DFT results

[RPBE//rev-vdW-DF2] H₂O₂(a) → 2 OH(a) over Mo(110) (remark: no saddle, as the path falls straight to the products; a reactant or product has no intact minimum): energy of the proposed path's top relative to the gas-phase reactant = -0.37 eV
[r2SCAN+rVV10//rev-vdW-DF2] MoSi₂(112) surface reaction MoF₅* → MoF₄* + F* (tetragonal structure, Si-terminated slab, 16.9 at./nm² of preadsorbed Si), surface cell area 1.24 nm² (remark: the same calculation in rev-vdW-DF2 missed its lab check on clean surfaces' barriers; the layer has a lower arrangement that the search missed; the surface itself rearranges; counts from the reactant's rearranged layer; no saddle, as the path falls straight to the products; the top lies below the separated reactants or products): energy of the proposed path's top relative to the gas-phase reactant = -2.10 eV
[optB88-vdW//rev-vdW-DF2] H loss from SiH₂I₂* to give SiHI₂* and H* on the Si-terminated (101̄2) facet of TaSi₂ already carrying 7.9 Br adatoms per nm², surface cell area 1.53 nm² (remark: the same calculation in rev-vdW-DF2 missed its lab check on clean surfaces' barriers; the layer has a lower arrangement that the search missed; the surface itself rearranges; the layer rearranges into a higher form than its reference, and a lower one may exist; may include a further rebuilding of the surface; the barrier may be far too high, as the top wasn't joined to the reactant; no saddle, as the path falls straight to the products): energy of the proposed path's top relative to the gas-phase reactant = 1.79 eV
[RPBE//rev-vdW-DF2] reaction AlH3(N(CH3)3)* → AlH3* + N(CH3)3* on Al/Sc-terminated Al3Sc(111) precovered with 3.0 (Cp) per nm², surface cell area 2.03 nm² (remark: may include a further rebuilding of the surface; no saddle was found on the path): energy of the proposed path's top relative to the gas-phase reactant = 0.40 eV
[r2SCAN+rVV10//rev-vdW-DF2] splitting of surface-bound AlCl₃ into surface-bound AlCl₂ and Cl on the Al/Co-terminated (110) face of CoAl already carrying 17.6 adsorbed cobalt atoms per square nanometer, surface cell area 0.91 nm² (remark: the same calculation in rev-vdW-DF2 missed its lab check on clean surfaces' barriers; the energy of spin polarization is rev-vdW-DF2's; no saddle was found on the path; the slab's lower magnetic state isn't used; further bonds break past the saddle): energy of the proposed path's top relative to the gas-phase reactant = -2.60 eV
[RPBE//rev-vdW-DF2] breakdown of Al(CH₃)Cl₂ already adsorbed on cobalt (0001) into AlCl₂* and CH₃* (remark: the barrier may be far too high, as the path may not begin at the reactant's lowest pose; no saddle, as the path falls straight to the products): energy of the proposed path's top relative to the gas-phase reactant = -0.16 eV
[r2SCAN+rVV10//rev-vdW-DF2] breakdown of RhCl(PF₃)₂ already adsorbed on rhodium (211) into RhCl(PF₃)* and PF₃* (remark: the same calculation in rev-vdW-DF2 missed its lab check; it probably has a faster way to split; no saddle, as the path falls straight to the products; the slab's lower magnetic state isn't used): energy of the proposed path's top relative to the gas-phase reactant = -4.66 eV
[rev-vdW-DF2] reaction Ru(EtCp)(dmpd)* → Ru(dmpd)* + (EtCp)* on Ru(10-15) precovered with 5.9 CO per nm², 1.69 nm² cell, dmpd: 2,4-dimethylpentadienyl (remark: this method missed its lab check on clean surfaces' barriers; any barrier to entering the layer is left out; no saddle was found on the path): energy of the proposed path's top relative to the gas-phase reactant = -3.62 eV